Simulation summary

aqueous cleavage of the Si-Si bond of Si(NH₂)₃-SiH₃ (a cluster model of silicon-rich nitride) by OH⁻, 3 further explicit waters, etchant at 1 mol/L, associative path; LC-ωPBE-D3(BJ)/SMD//B3LYP-D4 (remark: this method missed its lab check); Δ‡G at 25 °C (greatest increase from the reactants or any preceding local minimum) 65.6 kJ mol⁻¹; log10 of the Eyring rate constant per bond (s⁻¹) at 25 °C and 1 M etchant 1.3
CH₃CH₂I* → CH₃CHI* + H* on EtCp-precovered Ir(111) (1.9 EtCp/nm²), 1.61 nm² cell; harmonic transition-state theory on optB88-vdW//rev-vdW-DF2 (remark: the same calculation in rev-vdW-DF2 missed its lab check on clean surfaces' barriers; any barrier to entering the layer is left out; may be too fast, as any rise to the separated fragments isn't counted; a reactant or product has no intact minimum); log10 of the reactive sticking probability at 300 °C, assuming no blocking by the layer -4.4
x = 1.75 composition of a-SiOₓ modeled by Si₄₀O₇₀, one NH3 molecule, at one cell's bottleneck, in a ring of 10 Si and 9 O atoms, centred 1.86 Å from the nearest atom of the undisturbed glass, closest contact H to O 2.09 Å; rev-vdW-DF2 on r2SCAN+rVV10 geometries (remark: not checked against measurements; the glass is a bond-switching model; a lower path may be missing); energy barrier for permeation from the gas phase to the highest saddle point on the most favourable path through the glass 0.53 eV; energy barrier for diffusion along the easiest path through the glass (highest point minus lowest-energy site) 1.21 eV
amorphous HfO2 with 6.7 F per nm², C atom (bonded to 3 H and C; C-C 1.53 Å) of intact adsorbed Ru(EtCp)2, coverage 0.84 per nm²; r2SCAN ΔSCF on r2SCAN+rVV10 geometries (remark: not checked against measurements; one small patch, and a learned potential made the glass; the surface is metastable, as it has a lower form); core-level C 1s binding-energy shift (relative to C bonded to 3 H and C in gaseous Ru(EtCp)2) 0.03 eV; initial-state part of the C 1s shift (relative to C bonded to 3 H and C in gaseous Ru(EtCp)2) 1.04 eV; final-state (screening) part of the C 1s shift (relative to C bonded to 3 H and C in gaseous Ru(EtCp)2) -1.01 eV
ZrC (space group Fm-3m), Fe migration by the vacancy mechanism, on Zr's site, paired with a vacancy of Zr; optB86b-vdW on r2SCAN geometries (remark: the same calculation in r2SCAN missed its lab check; a lower path may be missing); activation energy for diffusion with a frozen-in vacancy concentration 2.38 eV
interstitially incorporated Nb in amorphous MoN, relaxed from the largest voids, mean over sites; PBEsol on r2SCAN geometries (remark: not checked against measurements; a learned potential made the glass); solution energy relative to bulk Nb -1.07 eV
(100) surface of Si₀.₅Ge₀.₅ in the 2×1 reconstruction with one H at each end of every dimer, etch step (*Ge)(*Si)(*SiH)GeH + H2O(g) → (*Ge)(*SiH)GeH(OH) + *SiH (H2O breaking the Ge-Si back bond), at the Ge that starts bonded to H at 1.54, Si at 2.40, Si at 2.46 and Ge at 2.44 Å, whose 2.40 Å bond breaks, 1.22 nm² cell; r2SCAN+rVV10 (remark: not checked against measurements; one random arrangement of the alloy); E_ads = E(surface + reactant) − E(surface) − E(reactant) -0.25 eV; energy of reaction (infinitely separated reactants to product) 0.61 eV
H/Si(110) (H-capped everywhere but the reacting site), band of the bend of SiH bonded to Ge and two Si (2 modes per cell) at the reacting site before the step Br* + H* → HBr(g) (at two bonded surface atoms (Ge-Br and Ge-H)), 1.3 nm² cell; DFT (PBEsol); intensity-weighted mean harmonic frequency 586 cm-1
low-k OSG hydrolysis in water with H₃PO₄ assisting (cluster Si(CH₃)₂(OH)-OH, Si-O bond broken), 3 further explicit waters, etchant at 1 mol/L, an alternative to the lowest path found, associative path; LC-ωPBE-D3(BJ)/SMD//B3LYP-D4 (remark: this method missed its lab check); Δ‡G at 25 °C (greatest increase from the reactants or any preceding local minimum) 89.6 kJ mol⁻¹
(0001) face of beta-Si₃N₄ bearing 6.0 NH₂ and 6.0 NH species per square nanometre, O atom (in a molecule with no bond to the surface; bonded to H and O; donating an H bond to N; one of 2 alike) of intact adsorbed H2O2, coverage 0.67 per nm²; HSE06 ΔSCF on r2SCAN+rVV10 geometries (remark: not checked against measurements; less sure, as electrons probably drifted into a level that the hole pulls down); O 1s CLS vs. gaseous H₂O₂ (O site bonded to H and O) -4.07 eV
amorphous oxide of In and Ga in the atomic ratio 3:1, O atom (bonded to 3 In and 1 Ga; 3.91 Å from the defect) at interstitial H (charge -1; as H on metal; nearest metals In at 1.7 Å, In at 2.0 Å, In at 3.0 Å, In at 3.3 Å and In at 3.4 Å); LAK on r2SCAN geometries (remark: such values missed their lab check; a learned potential made the glass; usually not the lowest form at this charge); ¹⁷O C_Q -2.32 MHz
solid Gd(hmds)(C10H9)2 (C10H9 has SMILES Cc1cc2cccc[c-]2c1), molecular crystal, space group P21/c, 4 formula units per primitive cell; rev-vdW-DF2 (remark: this method missed its lab check on differences between like compounds; this functional's sublimation energies depend on the pseudopotentials); electronic sublimation energy (no vibrational corrections) 148.9 kJ mol⁻¹; molar enthalpy of sublimation at T = 298 K, taken as the electronic sublimation energy minus 2RT 143.9 kJ mol⁻¹; E_coh (relative to isolated molecules at the in-crystal geometry) 153.9 kJ mol⁻¹; molecular relaxation energy (gas-phase minimum minus isolated molecule at its crystal geometry) -5.0 kJ mol⁻¹
V_O near the interface of nitrided SiO₂ on Si(001), 1.1 Å into the amorphous SiO2 from interface 1, at a site bonded to 2 Si; HSE06 hybrid DFT (remark: one site in one model; one charge is only metastable; this method missed its lab check); ε(+2/0) − E_VBM, a-SiO₂ 2.49 eV; trap level (+2/0) below EC of a-SiO₂ 4.98 eV; +1/0 trap level above the silicon valence band edge -2.38 eV; E_CBM(Si) − ε(+1/0) 3.50 eV; ε(+1/0) − E_VBM, a-SiO₂ 1.43 eV; trap level (+1/0) below EC of a-SiO₂ 6.04 eV
otherwise H-covered AlN(0001), reaction OH* + H* → H2O(g) (recombinative desorption) at two neighbouring top atoms (Al-OH and Al-H), H on three top atoms in four, 1.00 nm² cell; r2SCAN+rVV10 (remark: this method missed its lab check on barriers; a higher saddle may lie on the way); activation energy Ea 2.25 eV; ΔE‡_rev (adsorbed products) 0.22 eV; overall energy barrier including desorption (largest rise from any state to a later one) 4.02 eV
Co (cobalt) (space group P6₃/mmc, hexagonal), under a constant hydrostatic tension of 2 GPa, in tension along [0001], other stresses relaxed, stress and strain counted from the hydrostatic state; DFT (PBEsol) (remark: past the first instability in PBEsol); minimum acoustic wave modulus ρv_min² (12.5% strain in tension) 33.6 GPa; minimum acoustic wave modulus ρv_min² (20% strain in tension) -1.2 GPa
low quartz (silica), nearest-neighbor Zr_Si–V_O pair, net spin 0 μB at charge 0 and 1 μB at charge -1; HSE06 hybrid DFT (remark: such values missed their lab check); E(q = 0, Req of q = -1) − E(q = 0, Req of q = 0) 1.07 eV; Huang–Rhys factor S for relaxation in charge state 0 from the geometry of charge state -1 24; effective phonon energy at charge 0, 0/-1 configuration coordinate 35 meV; E(q = -1, Req of q = 0) − E(q = -1, Req of q = -1) 1.04 eV; Huang–Rhys factor S for relaxation in charge state -1 from the geometry of charge state 0 23; effective phonon energy at charge -1, 0/-1 configuration coordinate 35 meV
TiN (space group Fm-3m), under a constant hydrostatic pressure of 8 GPa, in tension along [111], other stresses relaxed, stress and strain counted from the hydrostatic state; r2SCAN meta-GGA (remark: past the first instability in r2SCAN); true stress σ at a tensile strain of 17.5% 73.6 GPa
GaN (gallium nitride), nearest-neighbor B_Ga–Fᵢ pair, charge 0, C1 but nearly Cs symmetry, atom: the defect's F, with 1 B and 4 N as neighbours; r2SCAN meta-GGA; single-atom spring constant k_max along the stiffest direction with all other atoms clamped 41.5 eV/Å²; self-force constant along the middle principal axis with the rest of the lattice frozen 4.22 eV/Å²; on-site force constant along the softest direction (all other atoms fixed) 3.29 eV/Å²
aqueous [Hf(C6H6NO6)(OH)(H2O)3], dodecahedral, singlet, ligand bound by 1 amine N and 3 carboxyl O; ligand, in any protonation state: nitrilotriacetate; B3LYP-D4/C-PCM with no outer waters; shortest Hf–O(carboxyl) bond length 2.139 angstrom; longest Hf–O(carboxyl) bond length 2.189 angstrom; Hf–N(amine) bond length 2.476 angstrom; Hf–O(hydroxide) bond distance 2.026 angstrom; shortest Hf–OH2 bond length 2.278 angstrom; length of the longest hafnium–water bond 2.366 angstrom
amorphous Ga-Zn oxide (Ga:Zn = 1:1), O atom (neighbours Ga at 1.82 Å (which has 4 O), Ga at 1.93 Å (5 O), Zn at 2.01 Å (4 O); 1.91 Å from the defect) at an O vacancy (charge +2; the missing O was bonded to 2 Ga and 1 Zn; nearest metals Zn at 2.1 Å, Ga at 2.1 Å, Ga at 2.5 Å, Ga at 3.1 Å and Ga at 3.7 Å), 1 eV broadening, energy scale calibrated to ZnO's measured peak; r2SCAN with a full core hole (remark: not checked against measurements; a learned potential made the glass; includes a lasting rearrangement of the glass); O K-edge absorption cross section at the 1st of 3 peaks 1.19 Mb; absolute height of the 2nd of 3 peaks in the oxygen K-edge absorption spectrum 0.45 Mb; O K-edge NEXAFS cross section at the 3rd of 3 maxima 0.50 Mb
bond scission in adsorbed SiH₂CH₃ yielding SiHCH₃* + H* on the Si/Ti-terminated (131) plane of the C54 polymorph of TiSi₂ (Miller indices for a < b < c); optB88-vdW//rev-vdW-DF2 (remark: the same calculation in rev-vdW-DF2 missed its lab check); Ea from the adsorbed reactant 0.38 eV
α-alumina, nearest-neighbor C_O–C_O pair, charge -1, spin 1/2, about C1 symmetry, nucleus: Al with 5 O at 1.85 to 2.05 Å and 1 C at 1.94 Å, 1.94 Å from the atom with the most spin; DD-PBE0 on HSE06 geometries; ²⁷Al quadrupolar coupling constant -14.3 MHz; integrated spin magnetization in the atom's Voronoi volume 0.007 electrons
amorphous oxide of In and Ga in the atomic ratio 1:5, Ga atom (bonded to 4 O; 3.33 Å from the defect) at an O vacancy holding two H (charge 0; as two H on metals; the missing O was bonded to 3 Ga; nearest metals Ga at 2.0 Å, Ga at 2.1 Å, Ga at 2.5 Å, Ga at 3.4 Å and In at 3.5 Å); LAK on r2SCAN geometries (remark: such values missed their lab check; a learned potential made the glass); ⁷¹Ga quadrupolar coupling constant C_Q 14.9 MHz
Cl diffusion along the Σ9 (221)[1-10] symmetric tilt grain boundary in fcc Rh; DFT (PBEsol) (remark: the same calculation in r2SCAN missed its lab check); activation energy for migration of the Cl–vacancy pair on Rh sites along [1-10] 1.38 eV; activation energy for migration of the Cl–vacancy pair on Rh sites along [11-4] 1.56 eV; Cl interstitial(cy) migration barrier along [1-10] 0.61 eV; Cl interstitial(cy) migration barrier along [11-4] 2.78 eV